DFT results

HfGe$_2$N$_4$ [I$\bar{4}$2d]
functional: LDA
remark: doubtful: it includes the strain energy of another functional's geometry
mixing enthalpy with respect to I$\bar{4}$3d Hf$_3$N$_4$ and I$\bar{4}$3d Ge$_3$N$_4$: 107.4 meV atom⁻¹